Simulation summary

Crystal; Symmetry; Functional; Bulk modulus B [GPa]
Sr3Zn6Al3SiGe2; No. 5; SevenNet-l3i5 (machine-learned potential); 54
Sc3Rh4Cu; R-3m; PET-OMat-S (machine-learned potential); 139